- SrCuPtGe₂ (space group #119): DFT-r2SCAN volume 19 Å³/atom
- ScMnAsO (space group #129), neutral V_Mn, 32-atom cell, from the pure elements: DFT-r2SCAN formation energy 0.0 eV
- KSb₄F₁₃ (space group #82), neutral V_F (site 4 of 4), 36-atom cell: DFT-PBEsol calculated gap between filled and empty levels 0.968 eV
- KNaPH(112̄0) (space group #156), 9.9 Å film: DFT (LDA) ionization potential 3.3 eV
- HfNiAl (space group P-62m), neutral Ni vacancy (6-fold site), 27-atom cell: DFT-PBEsol density of states within about 0.4 eV of the Fermi level 0.528 states/eV per atom
- Mg₅Pt₂ (space group #2), neutral V_Mg (next to 5 Mg and 3 Pt), 28-atom cell: DFT-r2SCAN mean outward shift of the defect site's first shell of neighbours -0.179 Å, largest shift of a host atom 0.668 Å
- LaPtBN (space group P4/nmm), (100) surface, 7.6 Å film: DFT-r2SCAN surface energy 1.7 J/m2
- Ca₂NiWO₆(010) (space group #14), 8.3 Å film: DFT-PBEsol largest spin moment on one atom 1.524 μB
- Sb₄STe₅ (space group #8), two-dimensional structure, 3 layers: HSEsol calculated smallest direct gap 0.292 eV
- VMo₄(100) (space group #12), 12.6 Å film: r2SCAN+SOC surface energy 3.1 J/m2
- ThOPo (space group #129), two-dimensional structure, 2 layers: HSE06+D3(BJ) calculated smallest direct gap 1.256 eV, hole mass (harmonic mean over directions) 0.237 m_e
- MnSbTe (space group P3m1): DFT-HSE06 calculated band gap 0.0 eV
- Zr₃VSe₈ (space group #166), two-dimensional structure, 2 layers: HSE06+D3(BJ) (remark: doubtful: the run may have ended in a false, metastable or unconverged electronic or spin state) magnetic moment 0.1 μB/atom
- IrWO₄ (space group #109): SCAN (remark: doubtful: it includes the strain energy of another functional's geometry) energy of mixing from IrO2 and WO2 in the P42/mnm structure 12.28 meV/atom
- CaPtAl, thin (101̄0)-oriented layer, about 12 Å thick (on the ordered crystal's own axes), with Sr for the outermost Ca: DFT-PBEsol (remark: doubtful) density of states within about 0.2 eV of the Fermi level 0.536 states/eV per atom
- NaInSi₂O₆ clinopyroxene(001), 5.1 Å film: DFT-PBEsol surface energy 1.3 J/m2
- SmS₂ (samarium disulfide) (space group #14): DFT-PBEsol volume 20 Å³/atom
- L12 Ni3Fe (space group Pm-3m), (311) surface, 5.3 Å film: DFT-r2SCAN density of states within about 0.2 eV of the Fermi level 0.766 states/eV per atom, spin polarisation near the Fermi level -61.76 %, largest spin moment on one atom 3.312 μB
- MoInO₄ (space group #65): vdW-DF-C09 (remark: doubtful: it includes the strain energy of another functional's geometry) formation energy -1.9 eV/atom
- Pt7Cu (space group Fm-3m), Sn substituting for Cu, 12.5% Sn: DFT-PBEsol density of states within about 0.4 eV of the Fermi level 1.111 states/eV per atom
- IrPd₃As₈ (space group #148): DFT-HSE06 calculated band gap 0.0 eV
- In6GaP4As3 (space group Cm), neutral Li interstitial, 28-atom cell: DFT-r2SCAN largest shift of a host atom 0.085 Å
- NiAuZn₆ (space group #123), neutral Oᵢ, 32-atom cell: DFT-r2SCAN density of states within about 0.4 eV of the Fermi level 0.273 states/eV per atom
- Ir₂In₃ (space group #164): MACE-MPA-0 (machine-learned potential) shear modulus (Hill average) 47.22 GPa, Young's modulus (Hill average) 125.1 GPa, elastic constant C11 172.6 GPa, elastic constant C12 89.10 GPa, elastic constant C13 83.45 GPa, elastic constant C33 217.3 GPa